First-principles data

Li3Au(OH)2 (Pmmn) by HSE06 => calculated band-gap energy 1.89 eV
In2SiS4 (I222, No. 23) by r2SCAN+rVV10 => total magnetic moment per atom 0.00 μB per atom
Y3Os intermetallic (Pnma, No. 62) by r2SCAN => calculated band-gap energy 0.00 eV
Ca2SnO4 (Pbam), gap: HSE06, wavelength: 589, thickness: 500 by r2SCAN with independent particles and HSE06's gap => independent-particle electronic dielectric constant 3.48
cesium potassium phosphide CsK2P11 (R32, No. 155) by r2SCAN+rVV10 => E_form -0.35 eV/atom
potassium silver arsenide K3Ag3As2 (R-3m, No. 166) by r2SCAN+rVV10 with independent particles and r2SCAN+rVV10's gap, at long wavelengths => long-wavelength birefringence in the independent-particle approximation 0.126, zero-frequency IPA refractive index n(0) 2.94
sodium lead tin fluoride Na2PbSnF6 (R3, No. 146) by PBEsol => e33,max 1.62 C m⁻², hydrostatic piezoelectric charge coefficient 29.7 pC/N, max. k_t² 38.4 %, lowest eigenvalue of the piezoelectric strain tensor d_3jk (field along polar axis 3) 8.1 pC/N, maximum thickness-shear electromechanical coupling coefficient k² 65.1 %, maximum effective transverse piezoelectric coefficient e31,f 2.03 C m⁻²
Ba2BN2Cl (R-3m, No. 166) by r2SCAN+rVV10 => E_form -1.72 eV/atom